DFT results

Compound & Symmetry & Case & Functional & Result \\
\hline
SnSiGeN$_4$ & Pm & - & hybrid DFT (HSE06) & calculated band-gap energy 3.18 eV \\
Ag3In & Cmmm & neutral Ag interstitial, under +0.5% of biaxial strain in the (110) plane, 32-atom cell & DFT (PBEsol) & electronic density of states near the Fermi level (within about 0.4 eV) 0.284 states/eV per atom \\